Calculated properties

Crystal  Symmetry  Case  Functional  Remark  Isotropic ²⁹Si hyperfine parameter A_iso [MHz]  Anisotropic HF interaction constant b for ²⁹Si (defined by A∥ = a + 2b) [MHz]
3C-carborundum  -  point defect Si_i, 3C polytype, charge +1, spin 1/2, about Cs symmetry, nucleus: Si with 3 C at 1.77 to 1.98 Å and 4 Si at 2.14 to 2.39 Å, part of the defect, 2.14 Å from the atom with the most spin  PBEsol on HSE06 geometries  this charge is never the stable one; the state is in doubt; the isotropic part lacks core polarization  -7.42  -5.12
diamond cubic elemental silicon  -  point defect Y_i, charge +2, spin 1/2, about C3v symmetry, nucleus: Si with 4 Si at 2.33 to 2.54 Å and 1 Y at 2.87 Å, 2.87 Å from the atom with the most spin, mean of 3 alike  DFT-HSE06  the isotropic part lacks core polarization  -6.97  -8.53
beta-trisilicon tetranitride  -  point defect Si_i, charge -3, spin 1/2, about C3h symmetry, nucleus: Si with 4 N at 1.81 to 1.94 Å and 1 Si at 2.34 Å, 2.34 Å from the atom with the most spin, mean of 3 alike  r2SCAN on HSE06 geometries  the isotropic part lacks core polarization  29.2  1.70
quartz (silicon(IV) oxide)  No. 154  Al_Si–N_O center, charge +1, spin 1/2, about C1 symmetry, nucleus: Si with 4 O at 1.59 to 1.65 Å, 4.19 Å from the atom with the most spin  PBEsol on HSE06 geometries  the isotropic part lacks core polarization  -6.29  -0.71
sinoite (disilicon dinitride oxide)  -  point defect V_N, charge -2, spin 1/2, about C1 symmetry, nucleus: Si with 1 O at 1.63 Å and 3 N at 1.72 to 1.74 Å, 5.13 Å from the atom with the most spin  DD-PBE0 on HSE06 geometries  the isotropic part lacks core polarization  -39.9  -1.70
zinc-blende SiGe  F-43m  B on Ge's site next to a vacancy of Si, an ordered alloy, charge 0, spin 1/2, about Cs symmetry, nucleus: Si with 4 Ge at 2.40 to 2.41 Å, 6.06 Å from the atom with the most spin  DD-PBE0 on HSE06 geometries  the isotropic part lacks core polarization  -12.8  -1.68